glassy InGaZnO₄, Ga atom (bonded to 5 O; to 4 O without the defect; 3.79 Å from the defect) at an O vacancy (charge +2; the missing O was bonded to 1 Ga and 2 Zn; nearest metals Zn at 2.0 Å, Zn at 2.0 Å, Ga at 2.6 Å, Ga at 2.9 Å and In at 3.7 Å); LAK on r2SCAN geometries (remark: such values missed their lab check; a learned potential made the glass; includes a lasting rearrangement of the glass; the sign means little, as η is near 1); quadrupole interaction constant C_Q of the ⁷¹Ga nucleus: 22.2 MHz
glassy Ga₂O₃, Ga atom (bonded to 4 O; 3.41 Å from the defect) at interstitial H (charge +1; as a hydroxyl; nearest metals Ga at 2.4 Å, Ga at 2.6 Å, Ga at 2.6 Å, Ga at 3.1 Å and Ga at 3.4 Å); LAK on r2SCAN geometries (remark: such values missed their lab check; a learned potential made the glass; includes a lasting rearrangement of the glass); quadrupole interaction constant C_Q of the ⁷¹Ga nucleus: 24.3 MHz
In-Ga-Zn oxide (amorphous, 1:3:2 metal atomic ratio), Ga atom (bonded to 5 O; 3.58 Å from the defect) at an O vacancy (charge 0; the missing O was bonded to 1 Ga and 3 Zn; nearest metals Zn at 1.4 Å, Ga at 1.6 Å, Zn at 2.0 Å, Zn at 2.0 Å and Ga at 3.1 Å); LAK on r2SCAN geometries (remark: such values missed their lab check; a learned potential made the glass); quadrupole interaction constant C_Q of the ⁷¹Ga nucleus: 24.8 MHz
In-Ga-Zn oxide (amorphous, 1:2:1 metal atomic ratio), Ga atom (bonded to 4 O; 3.60 Å from the defect) at interstitial H (charge -1; as H on metal; nearest metals Zn at 1.5 Å, Ga at 2.1 Å, In at 3.3 Å, Zn at 3.4 Å and Ga at 3.5 Å); DFT (r2SCAN) (remark: such values missed their lab check; a learned potential made the glass; usually not the lowest form at this charge; includes a lasting rearrangement of the glass); quadrupole interaction constant C_Q of the ⁷¹Ga nucleus: -14.8 MHz; electric field gradient asymmetry parameter: 0.39
amorphous oxide of Ga and Zn in the atomic ratio 5:1, Ga atom (bonded to 4 O; to 5 O without the defect; 2.32 Å from the defect) at an O vacancy holding two H (charge +2; as one H on metal and a hydroxyl; the missing O was bonded to 2 Ga and 2 Zn; nearest metals Ga at 1.8 Å, Zn at 2.2 Å, Ga at 2.3 Å, Zn at 2.5 Å and Ga at 3.2 Å); HSE06 on r2SCAN geometries (remark: such values missed their lab check; a learned potential made the glass); quadrupole interaction constant C_Q of the ⁷¹Ga nucleus: 27.3 MHz
amorphous oxide of In and Ga in the atomic ratio 1:1, Ga atom (bonded to 4 O; 3.50 Å from the defect) at an O vacancy holding two H (charge +2; as one H on metal and a hydroxyl; the missing O was bonded to 2 In and 1 Ga; nearest metals Ga at 1.9 Å, In at 2.3 Å, In at 2.3 Å, Ga at 3.6 Å and In at 3.7 Å); HSE06 on r2SCAN geometries (remark: such values missed their lab check; a learned potential made the glass); quadrupole interaction constant C_Q of the ⁷¹Ga nucleus: -20.0 MHz